We ran HSE06 ΔSCF on r2SCAN+rVV10 geometries on a surface Hf atom (bonded to 3 O and 4 F, and to O of the adsorbate; 2.1 Å below the adsorbate-free surface's top heavy atom) beside intact adsorbed H2O on fluorinated monoclinic HfO₂(1̄11) surface (18.3 F/nm²) (adsorbate coverage of 0.76 per nm²) (remark: its lab check passed, but had no case like this; the surface is metastable, as it has a lower form; its calibration, in a metal, may not carry over; a bond of the surface opens; less sure for a transition metal in a compound) and found that its Hf 4f7/2 binding energy (referenced to the vacuum level of the adsorbate-free surface, calibrated to one measured line) is 25.02 eV.